rev-vdW-DF2 run on SiHCH3(ads) on TiSi(210) (Si-term., b < c < a) finished: shortest Si_ads–Si_surf distance = 2.37 Å, nearest surface Ti distance from adsorbate Si = 2.50 Å, nearest surface Ti distance from adsorbate H = 1.91 Å, intra-adsorbate C–H bond length = 1.10 Å, intra-adsorbate C–Si bond length = 1.89 Å, intra-adsorbate Si–H bond length = 1.61 Å
rev-vdW-DF2 run on SiHI2* on Ni/Si-terminated NiSi(111) with Si* preadsorbed at 2.6 nm⁻², surface cell area 1.16 nm² finished: shortest Si_ads–Si_surf distance = 2.35 Å, maximum I-Si bond length within the adsorbate = 2.48 Å, intra-adsorbate Si–H bond length = 1.49 Å
rev-vdW-DF2 run on SiBr2Cl2 adsorbed on tetragonal MoSi2(110) with mixed Mo/Si termination finished: shortest Si_ads–Si_surf distance = 2.50 Å, nearest surface Mo distance from adsorbate Cl = 2.57 Å, nearest surface Mo distance from adsorbate Br = 2.67 Å, maximum Cl-Si bond length within the adsorbate = 2.32 Å, maximum Si-Br bond length within the adsorbate = 2.56 Å
rev-vdW-DF2 run on SiH3SiH2 adsorbate on the silicon-terminated (111) face of C54-structured TiSi2 already covered by 8.8 additional silicon atoms per square nanometer, surface cell area 1.36 nm² finished: shortest Si_ads–Si_surf distance = 2.35 Å, maximum Si-H bond length within the adsorbate = 1.50 Å, Si-Si bond length of the adsorbed species = 2.35 Å
rev-vdW-DF2 run on SiBrCH3 adsorbate on NbSi2(10-12), Si-terminated finished: shortest Si_ads–Si_surf distance = 2.33 Å, nearest surface Nb distance from adsorbate Si = 3.18 Å, nearest surface Nb distance from adsorbate Br = 3.19 Å, intra-adsorbate C–H bond length = 1.10 Å, intra-adsorbate C–Si bond length = 1.88 Å, intra-adsorbate Si–Br bond length = 2.34 Å
rev-vdW-DF2 run on SiClCH3(ads) on HfSi(210) (Si-term., b < c < a) (remark: some starts fell apart, so it may be short-lived) finished: shortest Si_ads–Si_surf distance = 2.44 Å, nearest surface Hf distance from adsorbate Si = 2.60 Å, nearest surface Hf distance from adsorbate Cl = 2.57 Å, intra-adsorbate C–H bond length = 1.10 Å, intra-adsorbate C–Si bond length = 1.89 Å, intra-adsorbate Si–Cl bond length = 2.35 Å
rev-vdW-DF2 run on SiCl2N(CH3)2 adsorbate on NiSi2(111), Si-terminated finished: shortest Si_ads–Si_surf distance = 2.35 Å, intra-adsorbate C–N bond length = 1.46 Å, intra-adsorbate N–Si bond length = 1.71 Å, intra-adsorbate Si–Cl bond length = 2.08 Å
rev-vdW-DF2 run on SiHOH adsorbed on the Si-terminated (112) surface of tetragonal WSi2 finished: shortest Si_ads–Si_surf distance = 2.30 Å, nearest surface W distance from adsorbate Si = 2.58 Å, intra-adsorbate O–H bond length = 0.98 Å, intra-adsorbate O–Si bond length = 1.66 Å, intra-adsorbate Si–H bond length = 1.49 Å
rev-vdW-DF2 run on Si-terminated PtSi(011) slab (axes b < a < c) carrying adsorbed SiF finished: shortest Si_ads–Si_surf distance = 2.40 Å, nearest surface Pt distance from adsorbate Si = 2.41 Å, intra-adsorbate F–Si bond length = 1.61 Å
rev-vdW-DF2 run on SiHBr adsorbed on Si-terminated ZrSi2(021) (axes c < a < b) finished: shortest Si_ads–Si_surf distance = 2.41 Å, nearest surface Zr distance from adsorbate Si = 3.30 Å, intra-adsorbate Si–H bond length = 1.50 Å, intra-adsorbate Si–Br bond length = 2.29 Å
rev-vdW-DF2 run on SiH3 adsorbed on Ir(111) precovered with 7.8 Si per nm², 1.03 nm² cell finished: shortest Si_ads–Si_surf distance = 2.35 Å, intra-adsorbate Si–H bond length = 1.49 Å
rev-vdW-DF2 run on SiFI adsorbate on Mo3Si(110), Si-terminated finished: shortest Si_ads–Si_surf distance = 2.38 Å, nearest surface Mo distance from adsorbate Si = 2.44 Å, nearest surface Mo distance from adsorbate I = 2.97 Å, intra-adsorbate F–Si bond length = 1.62 Å, intra-adsorbate Si–I bond length = 2.61 Å